First-principles data

iPrOH adsorbed on Ge(100)-(2×1), with one OH and one H on each dimer, and every OH on the same side of the row (0.78 intact molecules per nm²) was studied in ωB97M-V//r²SCAN+rVV10 (remark: not checked against measurements), where its electronic adsorption energy ΔE_ads, exothermic negative equals -0.82 eV.
Within rev-vdW-DF2, MoO2Cl2 on Si-terminated tetragonal MoSi2(112) with 4.8 preadsorbed Cl atoms per nm² (cell cross-section 1.24 nm^2) (remark: this method missed its lab check on clean surfaces; the surface itself rearranges; the layer rearranges into a higher form than its reference, and a lower one may exist) is found to have an adsorbate binding energy (negative = attractive) of -2.13 eV.
Within r²SCAN+rVV10, bis(dimethylamino)dimethylsilane (BDMADMS) adsorbed on the bare Al(111) surface (0.91 intact molecules per nm²) (remark: this method missed its lab check) is found to have an electronic adsorption energy ΔE_ads, exothermic negative of -0.65 eV.
Ti(OiPr)4 adsorbed on bare Ti(0001) (coverage 0.64 per nm², intact) was studied in r²SCAN+rVV10 (remark: this method missed its lab check; partly dissociated, with a bond stretched by over 18%; the slab's magnetism is unchecked; the slab's magnetism is probably much exaggerated; at best metastable, as a reacted form is lower in r2SCAN+rVV10), where its electronic adsorption energy ΔE_ads, exothermic negative equals -4.83 eV.
Within r²SCAN+rVV10//rev-vdW-DF2, atomic I adsorbed on Al-terminated D023-ZrAl3(110) (remark: the same calculation in rev-vdW-DF2 missed its lab check) is found to have an adsorbate binding energy (negative = attractive) of -3.16 eV and an energy of formation from HI(g) and H2(g) of -2.07 eV.
CO adsorbed on the unterminated zinc blende ZnS(110) surface (0.82 intact molecules per nm²) was studied in ωB97M-V//r²SCAN+rVV10 (remark: the same calculation in r2SCAN+rVV10 missed its lab check), where its electronic adsorption energy ΔE_ads, exothermic negative equals -0.39 eV.
Within rev-vdW-DF2, MoBr4 adsorbed on Mo(110) precovered with 10.7 Si per nm² (1.12 nm² cell) (remark: this method missed its lab check on clean surfaces) is found to have an adsorbate binding energy (negative = attractive) of -2.56 eV.
EtSH adsorbed on GaN(0001), with H on three in four of the top Ga atoms (0.95 intact molecules per nm²) was studied in r²SCAN+rVV10 (remark: not checked against measurements; the slab has an unscreened polarization field), where its electronic adsorption energy ΔE_ads, exothermic negative equals -1.44 eV.
Within HSE06-D3//r²SCAN+rVV10, InMe3 adsorbed on bare amorphous Al2O3 (coverage 0.90 per nm², intact) (remark: not checked against measurements; partly dissociated, with a bond stretched by over 18%; one small patch, and a learned potential made the glass; at best metastable, as a reacted form is lower in r2SCAN+rVV10) is found to have an electronic adsorption energy ΔE_ads, exothermic negative of -1.86 eV.
Ru(CH2CHCHCH2)(PhEt) adsorbed on Ru(0001) precovered with 3.8 NH per nm² (1.59 nm² cell, PhEt: ethylbenzene) was studied in rev-vdW-DF2 (remark: this method missed its lab check on clean surfaces; a bond is so stretched that an adsorbate may be little more than its pieces), where its adsorbate binding energy (negative = attractive) equals -2.39 eV and its shift in adsorption energy vs. the clean surface (positive if weaker) equals 1.14 eV.
Si2Cl6 adsorbed on Si-terminated IrSi(011) (axes b < a < c) precovered with 7.6 Cl per nm² (1.57 nm² cell) was studied in optB88-vdW//rev-vdW-DF2 (remark: the same calculation in rev-vdW-DF2 missed its lab check on clean surfaces), where its adsorbate binding energy (negative = attractive) equals -0.61 eV and its shift in adsorption energy vs. the clean surface (positive if weaker) equals 0.11 eV.
PH3 adsorbed on Al/Cu-terminated η2-CuAl(001) (axes b < c < a) was studied in RPBE//rev-vdW-DF2 (remark: the same calculation in rev-vdW-DF2 missed its lab check), where its adsorbate binding energy (negative = attractive) equals -0.27 eV.